Compound	Symmetry	System	Theory	Remark	E$_{vac}$ − E$_{CBM}$ [eV]	expt.
galena (lead(II) sulfide)	Fm$\bar{3}$m, #225	(110) facet, 18.8 Å thick layer	r²SCAN+rVV10	-	4.0	PbS (Fm-3m): electron affinity = 4.6 eV (300 K)
trigonal CdHgSTe	P3m1, #156	(11$\bar{2}$0) facet, 8.7 Å thick layer	DFT (r2SCAN)	-	4.0	-
β-ruthenium tetraphosphide	-	(001) facet, 18.5 Å thick layer	DFT (LDA)	-	4.9	-
trigonal CaBe$_2$As$_2$	P$\bar{3}$m1, #164	(11$\bar{2}$0) facet, 3.9 Å thick layer	HSE06@PBE	-	2.1	-
rhombohedral gallium(II) telluride	R3m, #160	nanosheet, thickness 1 layer	DFT (LDA)	-	4.1	-
hexagonal SrIn$_2$P$_2$	P6$_3$/mmc, #194	(11$\bar{2}$0) facet, 8.3 Å thick layer	DFT (PBE)	-	3.2	-
B1 lithium chloride	-	(110) facet, 20.0 Å thick layer	RPBE	-	1.5	-
orthorhombic WMo$_3$O$_{12}$	Amm2, #38	nanosheet, 2-layer-thick film	r²SCAN+rVV10	doubtful	8.0	-
monoclinic ZrSnS$_4$	P2/m, #10	nanosheet, 4-layer-thick film	hybrid DFT (HSE06)	-	6.2	-
zinc-blende SiGe	F-43m	(110) surface, 11.8 Å film, hydrogen-capped	HSE06@PBE	-	3.2	-
trigonal InGaAlAs$_3$	P3m1, #156	(11$\bar{2}$0) facet, 4.2 Å thick layer	DFT (r2SCAN)	-	3.6	-
tetragonal LaY$_3$P$_4$	I4/mmm, #139	(100) facet, 11.6 Å thick layer	DFT (PBE)	-	3.9	-
c-boron arsenide	-	(110) facet, 15.2 Å thick layer	DFT (r2SCAN)	-	4.7	-
4H-tin(IV) sulfide	P6$_3$mc, #186	nanosheet, 4-layer-thick film	DFT (LDA)	doubtful	5.7	SnS2 (P-3m1): electron affinity = 4.16 eV (single crystal, 300 K, slight surface contamination, possible band bending, XPS and IPES)
GeBi2Te4	-	sheet	HSE06@PBE	doubtful	4.1	-
monoclinic scandium aluminate	C2/m, #12	(100) facet, 12.5 Å thick layer	DFT (PBE)	-	2.3	-
zirconium(IV) sulfide	-	neutral S antisite on the Zr site (S$_\text{Zr}$) in a sheet, periodic cell with 36 atoms	hybrid DFT (HSE06)	doubtful	4.8	-
Bi2O2S	I4/mmm	(101) surface, 11.1 Å film	DFT (PBE)	-	3.1	-
indium(III) arsenide	-	(110)-oriented slab, thickness ~9 Å, N replacing the outermost As atoms	DFT (PBE)	-	4.6	-
tetragonal Ga$_4$AlP$_5$	I$\bar{4}$m2, #119	(100) facet, 3.9 Å thick layer	PBE+D3(BJ)	-	3.7	-
wurtzite magnesia	-	(11$\bar{2}$0) facet, 6.6 Å thick layer	r²SCAN+D4	-	2.1	MgO (Fm-3m): electron affinity = 1 eV
monoclinic GeSi$_3$	P2/m, #10	(100) facet, H-passivated thin film, t = 12.8 Å	DFT (PBE)	-	3.8	-
rhombohedral MoSTe	R3m, #160	nanosheet, thickness 1 layer	DFT (LDA)	doubtful	5.1	-
Al3As2Sb	Imm2	(100) surface, 6.2 Å film	hybrid DFT (HSE06)	-	4.9	-
aluminum nitride	-	(10$\bar{1}$0) facet, 8.1 Å thick layer	DFT (PBEsol)	-	3.2	AlN (P63mc): electron affinity = 1.9 eV
orthorhombic lead sesquioxide	Cmcm, #63	(010) facet, 11.1 Å thick layer	vdW-DF2	-	4.2	-
wurtzite magnesium telluride	-	(11$\bar{2}$0) facet, 9.2 Å thick layer	DFT (r2SCAN)	-	2.8	-
hexagonal cadmium telluride	P6$_3$mc, #186	(10$\bar{1}$0) facet, 11.9 Å thick layer	DFT (LDA)	-	4.3	CdTe (zinc blende, F-43m): electron affinity = 4.28 eV (300 K)
orthorhombic Sr$_3$P$_4$	Fdd2, #43	(010) facet, 8.6 Å thick layer	DFT (PBE)	-	2.1	-
InGaS2	-	sheet	DFT (PBEsol)	doubtful	4.1	-
wurtzite gallium(III) arsenide	P6$_3$mc, #186	(10$\bar{1}$0) facet, 3.5 Å thick layer	HSE06@PBE	-	3.2	GaAs (zincblende, F-43m): electron affinity = 4.05 eV (298 K)
rhombohedral MgCdSTe	R3m, #160	(11$\bar{2}$0) facet, 4.3 Å thick layer	DFT (r2SCAN)	-	3.2	-